CH2CHO* + O* → CH2CO* + OH* on Ir(111) | harmonic transition-state theory on rev-vdW-DF2 (remark: this method missed its lab check on barriers; a lower path, on which other bonds change too, may exist) | 200 °C forward rate constant per site at unit coverages, log10(k/s⁻¹): -0.4 | 300 °C forward rate constant per site at unit coverages, log10(k/s⁻¹): 1.9 | 400 °C forward rate constant per site at unit coverages, log10(k/s⁻¹): 3.6 | log10 k_b (s⁻¹ per site, unit coverages) at 300 °C: 1.1
*CH3CH(CH2)NC(CH3)NCH(CH3)CH3 → *CH3CH(CH3)NC(CH3)NC(CH2)CH3 + *H on the Co/Si-terminated CoSi(100) facet | harmonic transition-state theory on RPBE//rev-vdW-DF2 (remark: the barrier may be too low, as DFT didn't follow the whole path) | base-10 logarithm of the forward reaction rate constant in s⁻¹ at 200 °C: 4.1 | base-10 logarithm of the forward reaction rate constant in s⁻¹ at 300 °C: 5.7 | base-10 logarithm of the forward reaction rate constant in s⁻¹ at 400 °C: 6.8 | log10 k_b (s⁻¹ per site, unit coverages) at 300 °C: 5.0
the reaction CH3OH* → CH2OH* + H* on Rh(111) precovered with 7.0 Cl per nm², 1.01 nm² cell | harmonic transition-state theory on rev-vdW-DF2 (remark: this method missed its lab check on clean surfaces' barriers) | base-10 logarithm of the forward reaction rate constant in s⁻¹ at 200 °C: 3.8 | base-10 logarithm of the forward reaction rate constant in s⁻¹ at 300 °C: 5.3 | base-10 logarithm of the forward reaction rate constant in s⁻¹ at 400 °C: 6.4 | log10 k_b (s⁻¹ per site, unit coverages) at 300 °C: 9.1 | log10 of the unblocked reaction probability per gas-surface encounter at 300 °C (no blocking by the layer): -8.3
ligand dissociation step Al(N(CH3)2)(C2H5)_ads → Al(C2H5)_ads + N(CH3)2_ads on the Al-terminated Al3Ta(110) slab | harmonic transition-state theory on rev-vdW-DF2 (remark: this method missed its lab check on barriers) | base-10 logarithm of the forward reaction rate constant in s⁻¹ at 200 °C: 3.7 | base-10 logarithm of the forward reaction rate constant in s⁻¹ at 300 °C: 5.5 | base-10 logarithm of the forward reaction rate constant in s⁻¹ at 400 °C: 6.7 | log10 k_b (s⁻¹ per site, unit coverages) at 300 °C: 9.5
the reaction MoOCl4* → MoOCl3* + Cl* on Mo(321) precovered with 10.8 O per nm², 1.11 nm² cell | harmonic transition-state theory on rev-vdW-DF2 (remark: this method missed its lab check on clean surfaces' barriers; the layer rearranges into a higher form than its reference, and a lower one may exist; it may split as it lands; the barrier may be too high, as the path starts above the reactants' lowest state; may be too fast, as any rise to the separated fragments isn't counted) | base-10 logarithm of the forward reaction rate constant in s⁻¹ at 200 °C: 3.5 | base-10 logarithm of the forward reaction rate constant in s⁻¹ at 300 °C: 5.2 | base-10 logarithm of the forward reaction rate constant in s⁻¹ at 400 °C: 6.3
CH3F* → CH3* + F* step on the Si-terminated PtSi(011) slab (axes b < a < c) | harmonic transition-state theory on RPBE//rev-vdW-DF2 | base-10 logarithm of the forward reaction rate constant in s⁻¹ at 200 °C: 6.6 | base-10 logarithm of the forward reaction rate constant in s⁻¹ at 300 °C: 7.5 | base-10 logarithm of the forward reaction rate constant in s⁻¹ at 400 °C: 8.2 | log10 k_b (s⁻¹ per site, unit coverages) at 300 °C: -18.8 | log10 of the reactive sticking probability at 300 °C: -7.3
bond scission of adsorbed CHCHCHCHCHCH that gives CHCHCHCHCHC* and H* on cobalt (0001) | harmonic transition-state theory on RPBE//rev-vdW-DF2 | base-10 logarithm of the forward reaction rate constant in s⁻¹ at 200 °C: 8.6 | base-10 logarithm of the forward reaction rate constant in s⁻¹ at 300 °C: 9.4 | base-10 logarithm of the forward reaction rate constant in s⁻¹ at 400 °C: 10.0 | log10 k_b (s⁻¹ per site, unit coverages) at 300 °C: 8.9
the reaction Sc(CH3CH(CH2)CH3)I2* → Sc(CH3C(CH2)CH3)I2* + H* on Al/Sc-terminated Al3Sc(111) | harmonic transition-state theory on r2SCAN+rVV10//rev-vdW-DF2 (remark: the same calculation in rev-vdW-DF2 missed its lab check on barriers; the barrier may be too low, as DFT didn't follow the whole path) | base-10 logarithm of the forward reaction rate constant in s⁻¹ at 200 °C: 7.0 | base-10 logarithm of the forward reaction rate constant in s⁻¹ at 300 °C: 8.0 | base-10 logarithm of the forward reaction rate constant in s⁻¹ at 400 °C: 8.8 | log10 k_b (s⁻¹ per site, unit coverages) at 300 °C: 6.2
bond scission of adsorbed CH3NH2 that gives CH3* and NH2* on Si-terminated MoSi2(112) with the tetragonal crystal structure | harmonic transition-state theory on r2SCAN+rVV10//rev-vdW-DF2 (remark: the same calculation in rev-vdW-DF2 missed its lab check on barriers) | base-10 logarithm of the forward reaction rate constant in s⁻¹ at 200 °C: -5.5 | base-10 logarithm of the forward reaction rate constant in s⁻¹ at 300 °C: -2.3 | base-10 logarithm of the forward reaction rate constant in s⁻¹ at 400 °C: 0.0 | log10 k_b (s⁻¹ per site, unit coverages) at 300 °C: -15.5 | log10 of the reactive sticking probability at 300 °C: -7.3
the reaction SiF4* → SiF3* + F* on Si-terminated C49-TiSi2(021) (axes a < c < b) | harmonic transition-state theory on optB88-vdW//rev-vdW-DF2 (remark: the same calculation in rev-vdW-DF2 missed its lab check on barriers; DFT didn't follow the whole path) | base-10 logarithm of the forward reaction rate constant in s⁻¹ at 200 °C: 7.0 | base-10 logarithm of the forward reaction rate constant in s⁻¹ at 300 °C: 7.8 | base-10 logarithm of the forward reaction rate constant in s⁻¹ at 400 °C: 8.3 | log10 k_b (s⁻¹ per site, unit coverages) at 300 °C: 4.5 | log10 of the reactive sticking probability at 300 °C: -5.0
Al(CH3)2ClF* → Al(CH3)ClF* + CH3* step on the Al-terminated (110) facet of γ-TiAl | harmonic transition-state theory on r2SCAN+rVV10//rev-vdW-DF2 (remark: the same calculation in rev-vdW-DF2 missed its lab check on barriers; the slab's lower magnetic state isn't used) | base-10 logarithm of the forward reaction rate constant in s⁻¹ at 200 °C: 3.2 | base-10 logarithm of the forward reaction rate constant in s⁻¹ at 300 °C: 4.6 | base-10 logarithm of the forward reaction rate constant in s⁻¹ at 400 °C: 5.7 | log10 k_b (s⁻¹ per site, unit coverages) at 300 °C: 4.2
step c-[CH2CH2CH2CHCHCH](ad) → chd(ad) + H(ad) on the (10-15) facet of Ru, chd: 1,3-cyclohexadiene | harmonic transition-state theory on rev-vdW-DF2 (remark: this method missed its lab check on barriers) | base-10 logarithm of the forward reaction rate constant in s⁻¹ at 200 °C: 12.4 | base-10 logarithm of the forward reaction rate constant in s⁻¹ at 300 °C: 12.6 | base-10 logarithm of the forward reaction rate constant in s⁻¹ at 400 °C: 12.7 | log10 k_b (s⁻¹ per site, unit coverages) at 300 °C: 7.0
reaction Ta(N(CH3)2)2(NH)* + H* → Ta(N(CH3)2)(NH)* + HN(CH3)2* on N-terminated ε-TaN(10-11) | harmonic transition-state theory on r2SCAN+rVV10//rev-vdW-DF2 (remark: the same calculation in rev-vdW-DF2 missed its lab check on barriers; the saddle is only one stage's, and another may be higher; DFT didn't follow the whole path) | 200 °C forward rate constant per site at unit coverages, log10(k/s⁻¹): -14.9 | 300 °C forward rate constant per site at unit coverages, log10(k/s⁻¹): -9.9 | 400 °C forward rate constant per site at unit coverages, log10(k/s⁻¹): -6.4 | log10 k_b (s⁻¹ per site, unit coverages) at 300 °C: 2.8
the reaction N2* → 2 N* on Ni/Si-terminated NiSi(010) (axes b < a < c) | harmonic transition-state theory on RPBE//rev-vdW-DF2 (remark: a much lower path may exist) | base-10 logarithm of the forward reaction rate constant in s⁻¹ at 200 °C: -8.3 | base-10 logarithm of the forward reaction rate constant in s⁻¹ at 300 °C: -4.8 | base-10 logarithm of the forward reaction rate constant in s⁻¹ at 400 °C: -2.4 | log10 k_b (s⁻¹ per site, unit coverages) at 300 °C: -14.2 | log10 of the reactive sticking probability at 300 °C: -20.7
step Ti(C2H5)(CH3)Cl2* + H* → Ti(CH3)Cl2* + C2H6* on Al3Ti(110) with Al termination | harmonic transition-state theory on r2SCAN+rVV10//rev-vdW-DF2 (remark: the same calculation in rev-vdW-DF2 missed its lab check on barriers) | 200 °C forward rate constant per site at unit coverages, log10(k/s⁻¹): 4.1 | 300 °C forward rate constant per site at unit coverages, log10(k/s⁻¹): 5.8 | 400 °C forward rate constant per site at unit coverages, log10(k/s⁻¹): 7.0
the reaction CH3N* → CH2N* + H* on N/Ti-terminated TiN(100) | harmonic transition-state theory on rev-vdW-DF2 (remark: this method missed its lab check on barriers) | base-10 logarithm of the forward reaction rate constant in s⁻¹ at 200 °C: 3.1 | base-10 logarithm of the forward reaction rate constant in s⁻¹ at 300 °C: 4.7 | base-10 logarithm of the forward reaction rate constant in s⁻¹ at 400 °C: 5.8 | log10 k_b (s⁻¹ per site, unit coverages) at 300 °C: 10.0